DFT results

At the r²SCAN with half a core hole level, the mean spectrum of 8 random O atoms in amorphous gallium-zinc oxide (1:2 Ga:Zn) (pristine structure from quench run 2, 1 eV line broadening, absolute energy scale set by the measured peak of ZnO) (remark: not checked against measurements; a learned potential made the glass) shows an absorption cross-section at the only O K-edge peak of 1.17 Mb.
At the r²SCAN with a full core hole level, an O atom (of a hydroxyl; neighbours In at 2.20 Å (which has 6 O), In at 2.21 Å (5 O); H at 1.002 Å; 1.0 Å from the defect) at interstitial H (charge +1; as a hydroxyl; nearest metals In at 2.4 Å, In at 2.6 Å, Ga at 3.0 Å, In at 3.1 Å and In at 3.3 Å) in amorphous phase of In-Ga-Zn-O with 3:2:1 cation stoichiometry (broadening of 1 eV, energy axis shifted so the ZnO peak matches experiment) (remark: not checked against measurements; a learned potential made the glass) shows an oxygen K-edge photoabsorption cross section at peak 1 of 3 of 0.90 Mb, a X-ray absorption cross-section σ at the 2nd of 3 O K-edge peaks of 0.87 Mb and an oxygen K-edge X-ray absorption cross section at peak 3 of 3 of 1.28 Mb.
According to r²SCAN with a full core hole, an O atom (neighbours Zn at 1.95 Å (which has 4 O), In at 2.16 Å (6 O), In at 2.18 Å (6 O), In at 2.24 Å (5 O)) in amorphous phase of In-Ga-Zn-O with 2:1:1 cation stoichiometry (pristine structure from quench run 6, 1 eV line broadening, absolute energy scale set by the measured peak of ZnO) (remark: not checked against measurements; a learned potential made the glass) has an oxygen K-edge photoabsorption cross section at peak 1 of 4 of 0.92 Mb, a X-ray absorption cross-section σ at the 2nd of 4 O K-edge peaks of 0.84 Mb, an oxygen K-edge X-ray absorption cross section at peak 3 of 4 of 0.69 Mb and a photoabsorption cross-section σ at O K-edge peak 4 of 4 of 0.35 Mb.
At the LAK with a full core hole on r²SCAN geometries level, an O atom (neighbours Zn at 1.91 Å (which has 4 O), Ga at 1.94 Å (5 O), Ga at 1.97 Å (5 O), Zn at 2.25 Å (5 O)) in amorphous phase of In-Ga-Zn-O with 2:1:2 cation stoichiometry (pristine structure from quench run 6, 1 eV line broadening, absolute energy scale set by the measured peak of ZnO) (remark: not checked against measurements; a learned potential made the glass) shows an oxygen K-edge photoabsorption cross section at peak 1 of 3 of 1.14 Mb, a X-ray absorption cross-section σ at the 2nd of 3 O K-edge peaks of 0.85 Mb and an oxygen K-edge X-ray absorption cross section at peak 3 of 3 of 0.34 Mb.
According to r²SCAN with half a core hole, an O atom (neighbours Ga at 1.90 Å (which has 4 O), Ga at 1.98 Å (5 O), In at 2.20 Å (5 O), In at 2.23 Å (5 O); 2.24 Å from the defect) at an O vacancy (charge +2; the missing O was bonded to 3 In; nearest metals In at 1.9 Å, In at 2.3 Å, In at 2.3 Å, Ga at 3.0 Å and Ga at 3.5 Å) in amorphous InGaZnO₄ cooled from the melt at 3 K/ps (broadening of 1 eV, energy axis shifted so the ZnO peak matches experiment) (remark: not checked against measurements; a learned potential made the glass) has an oxygen K-edge photoabsorption cross section at peak 1 of 2 of 1.19 Mb and a X-ray absorption cross-section σ at the 2nd of 2 O K-edge peaks of 1.19 Mb.
According to r²SCAN with half a core hole, an O atom (neighbours Zn at 1.95 Å (which has 4 O), Zn at 1.95 Å (4 O), Zn at 1.96 Å (4 O), Zn at 2.05 Å (4 O)) in amorphous gallium-zinc oxide (1:5 Ga:Zn) (pristine structure from quench run 4, 1 eV line broadening, absolute energy scale set by the measured peak of ZnO) (remark: not checked against measurements; a learned potential made the glass) has an oxygen K-edge photoabsorption cross section at peak 1 of 2 of 1.16 Mb and a X-ray absorption cross-section σ at the 2nd of 2 O K-edge peaks of 1.42 Mb.
According to LAK with a full core hole on r²SCAN geometries, an O atom (neighbours Ga at 1.89 Å (which has 5 O), Ga at 1.90 Å (4 O), In at 2.18 Å (5 O)) in amorphous indium-gallium oxide (2:1 In:Ga) (pristine structure from quench run 1, 1 eV line broadening, absolute energy scale set by the measured peak of ZnO) (remark: not checked against measurements; a learned potential made the glass) has an oxygen K-edge photoabsorption cross section at peak 1 of 3 of 0.99 Mb, a X-ray absorption cross-section σ at the 2nd of 3 O K-edge peaks of 1.03 Mb and an oxygen K-edge X-ray absorption cross section at peak 3 of 3 of 0.38 Mb.
At the LAK with a full core hole on r²SCAN geometries level, an O atom (neighbours In at 2.09 Å (which has 6 O), In at 2.16 Å (5 O), In at 2.19 Å (5 O), In at 2.26 Å (6 O)) in amorphous In2O3 (defect-free, quenched sample 7, 1 eV broadening, energy scale calibrated to ZnO's measured peak) (remark: not checked against measurements; a learned potential made the glass) shows an oxygen K-edge photoabsorption cross section at peak 1 of 2 of 1.06 Mb and a X-ray absorption cross-section σ at the 2nd of 2 O K-edge peaks of 0.72 Mb.
At the LAK with a full core hole on r²SCAN geometries level, an O atom (neighbours Ga at 1.83 Å (which has 4 O), Ga at 1.94 Å (5 O), Zn at 2.25 Å (5 O), In at 2.38 Å (6 O); 2.39 Å from the defect) at an O vacancy (charge +2; the missing O was bonded to 2 Ga and 1 Zn; nearest metals Zn at 1.6 Å, Ga at 2.4 Å, Ga at 2.7 Å, Zn at 3.5 Å and Ga at 3.5 Å) in amorphous phase of In-Ga-Zn-O with 2:3:1 cation stoichiometry (broadening of 1 eV, energy axis shifted so the ZnO peak matches experiment) (remark: not checked against measurements; a learned potential made the glass) shows an oxygen K-edge photoabsorption cross section at peak 1 of 3 of 1.03 Mb, a X-ray absorption cross-section σ at the 2nd of 3 O K-edge peaks of 0.81 Mb and an oxygen K-edge X-ray absorption cross section at peak 3 of 3 of 0.40 Mb.
At the LAK with a full core hole on r²SCAN geometries level, an O atom (of a hydroxyl; neighbours Ga at 1.85 Å (which has 4 O), Ga at 1.93 Å (5 O); H at 1.021 Å; 1.02 Å from the defect) at interstitial H (charge +1; as a hydroxyl; nearest metals Ga at 2.3 Å, Ga at 2.3 Å, Ga at 2.5 Å, Ga at 2.5 Å and Ga at 3.1 Å) in Ga₂O₃ with an amorphous structure (broadening of 1 eV, energy axis shifted so the ZnO peak matches experiment) (remark: not checked against measurements; a learned potential made the glass) shows an oxygen K-edge photoabsorption cross section at peak 1 of 4 of 0.73 Mb, a X-ray absorption cross-section σ at the 2nd of 4 O K-edge peaks of 0.99 Mb, an oxygen K-edge X-ray absorption cross section at peak 3 of 4 of 1.24 Mb and a photoabsorption cross-section σ at O K-edge peak 4 of 4 of 0.47 Mb.
According to LAK with a full core hole on r²SCAN geometries, the mean spectrum of 8 random O atoms in amorphous In-Zn oxide (In:Zn = 1:5) (defect-free, quenched sample 2, 1 eV broadening, energy scale calibrated to ZnO's measured peak) (remark: not checked against measurements; a learned potential made the glass) has an oxygen K-edge photoabsorption cross section at peak 1 of 2 of 0.92 Mb and a X-ray absorption cross-section σ at the 2nd of 2 O K-edge peaks of 0.84 Mb.
At the LAK with a full core hole on r²SCAN geometries level, an O atom (neighbours Ga at 1.86 Å (which has 4 O), Ga at 1.90 Å (4 O), Ga at 2.03 Å (5 O); 2.52 Å from the defect) at an O vacancy (charge +2; the missing O was bonded to 1 In and 2 Ga; nearest metals Ga at 2.6 Å, In at 2.6 Å, Ga at 2.8 Å, Ga at 3.0 Å and Ga at 3.2 Å) in amorphous In-Ga-Zn oxide (In:Ga:Zn = 1:4:1) (1 eV broadening, energy scale calibrated to ZnO's measured peak) (remark: not checked against measurements; a learned potential made the glass) shows an oxygen K-edge photoabsorption cross section at peak 1 of 2 of 1.08 Mb and a X-ray absorption cross-section σ at the 2nd of 2 O K-edge peaks of 0.80 Mb.
At the LAK with a full core hole on r²SCAN geometries level, an O atom (neighbours Ga at 1.84 Å (which has 5 O), Zn at 1.90 Å (4 O), Zn at 1.93 Å (3 O)) in amorphous gallium-zinc oxide (2:1 Ga:Zn) (pristine structure from quench run 8, 1 eV line broadening, absolute energy scale set by the measured peak of ZnO) (remark: not checked against measurements; a learned potential made the glass) shows an oxygen K-edge photoabsorption cross section at peak 1 of 2 of 0.65 Mb and a X-ray absorption cross-section σ at the 2nd of 2 O K-edge peaks of 1.23 Mb.
According to r²SCAN with half a core hole, an O atom (neighbours Ga at 1.83 Å (which has 4 O), Zn at 1.94 Å (4 O), Zn at 1.99 Å (4 O)) in amorphous gallium-zinc oxide (1:1 Ga:Zn) (pristine structure from quench run 7, 1 eV line broadening, absolute energy scale set by the measured peak of ZnO) (remark: not checked against measurements; a learned potential made the glass) has an oxygen K-edge photoabsorption cross section at peak 1 of 3 of 1.12 Mb, a X-ray absorption cross-section σ at the 2nd of 3 O K-edge peaks of 1.16 Mb and an oxygen K-edge X-ray absorption cross section at peak 3 of 3 of 0.65 Mb.